Simulation summary

Bi2Sb2Se3Te3, neutral Te-site vacancy (V_Te) (next to 3 Sb) in a sheet, 20-atom cell by r²SCAN (remark: doubtful) => electron affinity 4.72 eV
AsPTa [C2/m, #12], (100) surface, 12.1 Å film by GGA-PBE => surface energy 1.54 J/m2
CoNi3Si2 [Pmc21], Sb substituting for Si (next to 4 Co and 6 Ni), 1 in 8 by r²SCAN => lattice constant a 3.693 Å, lattice constant b 7.081 Å, lattice constant c 5.050 Å, mean distance from the doped site to its 10 nearest neighbours 2.512 Å, change in volume per atom 3.980 %
rocksalt AgCl, (110) surface, 15.4 Å film by PW91 (remark: doubtful: it includes the strain energy of another functional's geometry) => surface energy 0.27 J/m2
As4Be2GeSi [I-4, #82], Sb dopant on a Si site (Sb_Si), 1 in 5 by GGA-PBE (remark: doubtful: the moment doesn't fit the electron count, so bands are partly filled on this k-mesh) => net spin moment of the cell 0.501 μB, largest spin moment on one atom 0.039 μB
NiAs-type BiNi, (10-10) surface, 10.7 Å film by GGA-PBE => work function 4.10 eV
GaIn2P3 [Imm2, #44], (010) surface, 6.1 Å film by HSE06@PBE => calculated smallest direct gap 1.658 eV
PtZnGa2Al2 [R3m] by SevenNet-l3i5 (machine-learned potential) => bulk modulus 86 GPa